{"formula": "O dangling bond (backed by two Hf) with F in place of the O near the interface of amorphous HfO2 on monolayer MoS2", "case": "1.2 Å into the amorphous HfO2 from interface 1", "xc": "r2SCAN+rVV10", "remark": "one site in one model; not checked against measurements", "passivation reaction energy (negative if exothermic) exchanging atoms with F2 molecules and O2 molecules (Fermi level at mid-gap of monolayer MoS2) [eV]": -2.76}